Computed values

RuCdP2 [R3m, no. 160] was studied in vdW-DF (remark: doubtful: the average over energy may be far from the value at the Fermi level itself, and can even change the other way), where its DOS near E_F (about ±0.2 eV) equals 0.884 states/eV per atom.